Computed values

compound, space group, system, method, remark, result
anatase (titanium dioxide), -, "zinc dopant on a titanium site, charge -1, spin 1/2, about C2v symmetry, nucleus: O with 3 Ti at 1.92 to 1.99 Å, 2.7 Å from the atom with the most spin, mean of 4 alike", r²SCAN on HSE06 geometries, this charge is never the stable one; in a test radical the isotropic part was over 25% off the all-electron value, ¹⁷O Fermi contact term -11.5 MHz; A_dip(¹⁷O) (A∥ = A_iso + 2A_dip) -7.88 MHz
alpha-alumina, R-3c, "gallium dopant on an aluminum site next to a zinc dopant on an aluminum site, charge +1, spin 1, about C1 symmetry, nucleus: O with 3 Al at 1.87 to 1.96 Å and 1 Zn at 1.92 Å, 2.76 Å from the atom with the most spin", r²SCAN on HSE06 geometries, "HSE06, which gave the structure, may spread the hole too far; in a test radical the isotropic part was over 25% off the all-electron value", ¹⁷O Fermi contact term -14.4 MHz; A_dip(¹⁷O) (A∥ = A_iso + 2A_dip) -14.0 MHz
HZO (HfZrO4), Pc, "fluorine dopant on an oxygen site next to a titanium dopant on a hafnium site, polar orthorhombic phase, Hf and Zr in alternate (001) planes, charge 0, spin 1/2, on the O site with 2 Hf and 1 Zr at a mean 2.11 Å, about C1 symmetry, nucleus: O with 1 Ti at 2.08 Å, 2 Zr at 2.12 to 2.24 Å and 1 Hf at 2.22 Å, 2.08 Å from the atom with the most spin", r²SCAN on HSE06 geometries, in a test radical the isotropic part was over 25% off the all-electron value, ¹⁷O Fermi contact term 2.24 MHz; A_dip(¹⁷O) (A∥ = A_iso + 2A_dip) -1.54 MHz
alpha-quartz silica, -, "iridium dopant on a silicon site, charge -1, spin 1, about C2 symmetry, nucleus: O with 1 Si at 1.60 Å and 1 Ir at 1.94 Å, 1.94 Å from the atom with the most spin, mean of 2 alike", HSE06, -, ¹⁷O Fermi contact term -2.80 MHz; A_dip(¹⁷O) (A∥ = A_iso + 2A_dip) -7.67 MHz; Voronoi atomic spin population ρ 0.148 electrons; site-projected net spin of s character (PAW sphere) 0.001 electrons; local p-channel spin population (PAW-sphere projection) 0.105 electrons
hafnon (hafnium silicate), -, "silicon-on-hafnium antisite defect next to the oxygen vacancy, charge -1, spin 1/2, about C1 symmetry, nucleus: O with 2 Si at 1.67 to 1.76 Å and 1 Hf at 2.23 Å, 1.76 Å from the atom with the most spin", HSE06, -, ¹⁷O Fermi contact term -13.8 MHz; A_dip(¹⁷O) (A∥ = A_iso + 2A_dip) -4.99 MHz; quadrupolar coupling constant χ of oxygen-17 4.42 MHz; quadrupolar asymmetry parameter η_Q 0.52; Voronoi atomic spin population ρ 0.026 electrons; site-projected net spin of s character (PAW sphere) 0.002 electrons
monoclinic zirconia, P21/c, "germanium dopant on a zirconium site next to a hafnium dopant on a zirconium site, charge +1, spin 1/2, about C1 symmetry, nucleus: O with 3 Zr at 2.15 to 2.27 Å and 1 Hf at 2.26 Å, 2.52 Å from the atom with the most spin", DD-PBE0 on HSE06 geometries, -, ¹⁷O Fermi contact term -5.32 MHz; A_dip(¹⁷O) (A∥ = A_iso + 2A_dip) -4.19 MHz; quadrupolar coupling constant χ of oxygen-17 -0.67 MHz; Voronoi atomic spin population ρ 0.021 electrons
MgO, Fm-3m, "Ti on Mg's site, charge +1, spin 1/2, about D4h symmetry, nucleus: O with 1 Ti at 2.09 Å and 5 Mg at 2.12 to 2.14 Å, 2.09 Å from the atom with the most spin, mean of 4 alike", DD-PBE0 on HSE06 geometries, -, ¹⁷O Fermi contact term 0.64 MHz; A_dip(¹⁷O) (A∥ = A_iso + 2A_dip) -3.91 MHz; quadrupolar coupling constant χ of oxygen-17 0.79 MHz; Voronoi atomic spin population ρ 0.027 electrons
monoclinic hafnium oxide, P21/c, "scandium dopant on a hafnium site next to a copper interstitial, charge +1, spin 1/2, about C1 symmetry, nucleus: O with 1 Cu at 1.91 Å, 2 Hf at 2.11 to 2.18 Å and 1 Sc at 2.21 Å, 1.91 Å from the atom with the most spin", r²SCAN on HSE06 geometries, in a test radical the isotropic part was over 25% off the all-electron value, ¹⁷O Fermi contact term -45.1 MHz; A_dip(¹⁷O) (A∥ = A_iso + 2A_dip) -17.8 MHz